Computed values

Ba3HfZr2O9 in Cmmm, applied [100]–[001] shear of +2.4% by DFT-PBEsol -> mean NN distance 2.254 Å, min. Hf–1NN distance 2.079 Å, longest Hf–X distance (X = first-shell neighbor) 2.089 Å
magnesium tantalate in P-421m by DFT-PBEsol -> E_form -2.94 eV per atom
Hf2Zr2Se4Te3S, isolated sheet, -2% uniaxial strain along the shortest lattice vector by CHGNet 0.3.0 (machine-learned potential) -> E(ε) − E(0) 0.987 meV atom⁻¹, uniaxial stress as force per unit width (positive for tension) -0.361 N/m
Cu2InGaSe4 in I-4, applied [001]–[100] shear of +3% by DFT-PBEsol -> E(ε) − E(0) 2.216 meV atom⁻¹, shear stress 1.049 GPa